{"formula": "Au1 Co1 Ni2 Pd4", "sg": "P4mm, #99", "xc": "DFT-PBEsol", "volume [Å³ per atom]": 13.4}